## Nd2O3 [R-3c]
hybrid DFT (HSE06) results
D_calc: 6.72 g cm⁻³
energy above the convex hull of competing phases: 54 meV/atom
expt.: Nd2O3 (P-3m1): density 7.24 g/cm³ (293 K)